Compound & System & Theory & Remark & Surface formation energy [J/m^2] \\
\hline
rock-salt LuSe(110) & film 8.0 angstroms in thickness & PBE+D4 & doubtful: it includes the strain energy of another functional's geometry & 1.1 \\